DFT results

At the MACE-MPA-0 (machine-learned potential) level, orthorhombic Ca3Cu2O5 in No. 71 shows a bulk elastic modulus of 118 GPa.
At the CAM-B3LYP level, tetragonal AcAgOTe in No. 129 shows a calculated E_g^dir of 4.675 eV, a Hill-averaged shear modulus G_H of 29.94 GPa, a Young's modulus (Voigt–Reuss–Hill average) of 77.06 GPa, an elastic stiffness coefficient c11 of 121.5 GPa, an elastic stiffness coefficient c12 of 37.42 GPa and an elastic stiffness coefficient c13 of 41.06 GPa.
At the DFT (PBEsol) level, orthorhombic Zr2AuAg in No. 65 shows a Poisson's ratio (Voigt–Reuss–Hill average) of 0.358, a v_L (polycrystal) of 4.158 km/s, a transverse elastic wave velocity in the polycrystal of 1.954 km/s and a Debye temperature Θ_D from the average sound velocity of 246.0 K.
At the rMS-RPBEl level, orthorhombic NbNi2Si2 in No. 69 shows a V/N of 13 A^3/atom.
According to HISS, trigonal ordered Mg0.125Cd0.5Hg0.375Se in No. 156 has a calculated energy gap of 1.1 eV.
According to DFT (PBEsol), InTeS in Cmcm (at 1.5 GPa) has a V/N of 25 A^3/atom.
According to r2SCAN meta-GGA, trigonal ordered In0.5Ga0.5As0.5Sb0.5 in No. 156 has a V/N of 29 A^3/atom.
According to DFT (PBEsol), In2Sc3N5 in R3m has a calculated E_g^dir of 1.481 eV.
At the PET-MAD-S 1.6 (machine-learned potential) level, trigonal Ta3C2 in No. 164 shows a ΔE_f of -0.7 eV per atom.
According to r2SCAN meta-GGA, monoclinic ordered In0.5Al0.25Ga0.25P0.5Sb0.5 in No. 8 (-1.6% biaxial strain in the (010) plane) has a V/N of 27 A^3/atom.
According to DFT (PBEsol), hexagonal Pd2Cu3In in No. 189 has a calculated energy gap of 0.0 eV.
At the r2SCAN meta-GGA level, tetragonal FePt2Ni in No. 123 (-2.25% uniaxial strain along [001]) shows a frequency of the lowest Γ-point optical mode (negative values denote imaginary frequencies) of 107.0 cm-1.